First-principles data

compound; case; theory; remark; ETS(inhibited) − ETS(uninhibited), each at its best site [eV]
fluorine-functionalized amorphous HfO2 at a coverage of 6.7 F/nm²; "reaction MoO2Cl2 → MoO2Cl* + Cl* at a full inhibitor layer of butanethiol (bound by BuSH + F* → C4H9S* + HF; 4.2 per nm²), less one molecule per cell,, 1.19 nm² cell"; rev-vdW-DF2//r²SCAN+rVV10; "not checked against measurements; an unconfirmed saddle; one patch of a glass that a learned potential made; the slab has a lower form"; 0.71
amorphous Al2O3 with 7.2 OH per nm²; "reaction O-H* + MoF6 → O-MoF5* + HF at a full inhibitor layer of bis(dimethylamino)dimethylsilane (bound by SiMe2(NMe2)2 + H* → SiC4H12N* + C2H7N; 1.8 per nm²), 1.11 nm² cell"; HSE06-D3(BJ)//r²SCAN+rVV10; "not checked against measurements; its electronic state is in doubt; one patch of a glass that a learned potential made; the slab has a lower form; the top may be a constrained point on the way into the layer"; 0.70
amorphous MoO3 with 4.1 OH/nm² (model of the native oxide on Mo); "reaction Ru(tmm)(CO)3 → Ru(tmm)(CO)2* + CO (Ru(tmm)(CO)3 = tricarbonyl(trimethylenemethane)ruthenium) at a full inhibitor layer of acetic acid (bound by AcOH + OH* → C2H3O2* + H2O; 4.1 per nm²), 1.46 nm² cell"; optB88-vdW//r²SCAN+rVV10; "not checked against measurements; from a constrained structure, not a true saddle; one patch of a glass that a learned potential made; the reference layer relaxed to a lower form"; 0.47
Ru(0001) surface covered by disordered RuO2 with 3.8 OH/nm² (Ru native-oxide model); "reaction Ru(EtCp)2 → C14H17Ru* + H* (by C-H scission, on the surface's metal atoms; Ru(EtCp)2 = bis(ethylcyclopentadienyl)ruthenium) at a full inhibitor layer of (dimethylamino)trimethylsilane (bound by SiMe3(NMe2) + H* → SiC3H9* + C2H7N; 2.5 per nm²), less one molecule per cell,, 1.57 nm² cell"; optB88-vdW//r²SCAN+rVV10; "not checked against measurements; from a constrained structure, not a true saddle; its electronic state is in doubt; one patch of a glass that a learned potential made"; 0.36